Simulation summary

Np2Tl3NaS6 (C2/m) | r2SCAN+rVV10 | average electron effective mass 9.40 m_0
Cu2Au3Zn4 (Immm) | r2SCAN meta-GGA | Cu-site Vzz -1.09 ×10²¹ V/m² | EFG asymmetry parameter η at the Cu site 0.55 | magnitude of CQ(Cu) 5.78 MHz | highest pure quadrupole resonance frequency of copper 3.03 MHz | Zn-site Vzz 4.10 ×10²¹ V/m² | EFG asymmetry parameter η at the Zn site 0.98